Ga2GeSe in Pna2_1 by hybrid DFT (HSE06) → volume 24 Å³/atom
GeSe2Sn in P2_1/c by r²SCAN+rVV10 → volume 26 Å³/atom
Nb2Ge in I4/mmm by DFT-PBEsol → volume 17 Å³/atom
AgAu4I5 in C222_1 by HSEsol → volume 34 Å³/atom
IrRe in P-6m2 by DFT (r2SCAN) → volume 14 Å³/atom
Ca4Li3NbSi4 in P-43m by DFT (r2SCAN) → volume 24 Å³/atom
Sr2SiO4 (strontium orthosilicate) in Pnma by DFT (r2SCAN) → volume 16 Å³/atom
BaGeSn in P2_1/c by DFT (r2SCAN) → volume 34 Å³/atom
C2CsKPd in P4_12_12 by DFT (r2SCAN) → volume 27 Å³/atom
Al2Ge2S7 in Imm2 by r²SCAN+rVV10 → volume 22 Å³/atom
chalcopyrite BeGeP2 by DFT (r2SCAN) → volume 18 Å³/atom
Ge2HfNi2Ti in P-4m2 by DFT (r2SCAN) → volume 16 Å³/atom